First-principles data

* amorphous In-Ga-Zn oxide (In:Ga:Zn = 3:2:1), Ga atom (with a share of the trapped electrons; neighbours O at 1.85, 1.90 and 1.91 Å; nearest metal Ga at 2.38 Å; 1.56 Å from the defect) at an O vacancy holding one H (charge -1; as H on metal; the missing O was bonded to 2 In and 2 Ga; nearest metals Ga at 1.6 Å, Ga at 1.7 Å, In at 2.5 Å, In at 2.9 Å and In at 3.5 Å): r2SCAN meta-GGA (remark: such values missed their lab check; a learned potential made the glass; metals trap two of the electrons, and in HSE06 such forms are almost never as stable as charge +1; includes a lasting rearrangement of the glass) ⁷¹Ga quadrupolar coupling constant C_Q 20.9 MHz, asymmetry η_Q of the quadrupole coupling tensor 0.52
* HF₂⁻-induced Si–Si cleavage of SiF₃-SiH(SiH₃)₂ in water (cluster model for Si), 3 added explicit waters, c(etchant) = 1 mol/L, along the associative path: LC-ωPBE-D3(BJ)/SMD//B3LYP-D4 (remark: this method missed its lab check) Gibbs energy of activation at 25 °C taken as the largest increase from the reactants or any preceding minimum 68.0 kJ/mol, log10 of the reaction rate per bond in 1/s from the Eyring equation at 25 °C with 1 M etchant 0.9
* fivefold site of GaF₃(011̄2), reaction Ga* + 3 F* + 2 CO(g) → Ga vacancy + GaF3(CO)2(g) at a top Ga atom (originally bonded to 5 F), cell area 2.01 nm²: rev-vdW-DF2//r²SCAN+rVV10 (remark: not checked against measurements) energy of the overall reaction per atom removed 2.94 eV
* SiO₂/Si₀.₇₅Ge₀.₂₅(001) interface with the Si₀.₇₅Ge₀.₂₅ strained to Si, Si dangling bond (backed by two Si and one Ge, a model of the Pb1 centre) near the interface, 1.0 Å into the Si0.75Ge0.25 from interface 1, total charge 0, reaction: Si-F + H2O → Si-OH + HF: RPBE (remark: one path at one site in one model; not checked against measurements) E_FS − E_IS 0.33 eV